First-principles data

DFT-HSE06 run on H as an interstitial at the interface of Au(001) on β-Ga2O3(100), 2.83×10¹⁴ per cm² (remark: a lone dopant may differ; an idealized interface; the same calculation in r2SCAN failed its lab check on Si and Ge) finished: electron SBH = 0.69 eV, hole Schottky barrier height = 3.49 eV
r2SCAN+rVV10 with HSE06 band edges run on Pmmn Ag3Sn(100) on P63/mmc LiO(0001) (remark: this method failed a lab check: a barrier's change between two metals on one substrate) finished: electron barrier height = 3.22 eV, hole barrier height = 1.14 eV